- GaIn₂BiO₆ in #146: MACE-MPA-0 (machine-learned potential) bulk modulus 143 GPa